Simulation summary

At the r2SCAN+rVV10 level, the Nb(110) surface carrying 13.0 adsorbed bromine atoms per nm², with no termination before adsorption (0.92 nm² surface cell) (remark: a rebuilt layer, which a real surface needn't reach; from a provisional projection) shows a mean ICOHP of the intact back bonds to Nb before the modification (surface Nb bonded to 2 Br of the added atoms) of -2.13 eV and a mean ICOHP of the intact back bonds to Nb after the modification (surface Nb bonded to 2 Br of the added atoms) of -1.96 eV.